Compound & Symmetry & Theory & Remark & Result \\
\hline
1T-platinum(IV) selenide & P3̄m1 & PET-OMAD-S (machine-learned potential) & doubtful: it includes the strain energy of another functional's geometry & E_form -0.41 eV/atom \\
Ca4SeS3 & Pm-3m & PET-MAD-S 1.6+D3(BJ) (machine-learned potential) & - & Hill shear modulus 40.08 GPa; VRH-averaged elastic modulus E 97.66 GPa; mixing enthalpy with respect to Fm3̄m CaS and Fm3̄m CaSe 11.11 meV atom⁻¹; Poisson's ratio (Hill) 0.218; polycrystalline P-wave velocity 6.128 km s⁻¹; transverse elastic wave velocity in the polycrystal 3.678 km s⁻¹ \\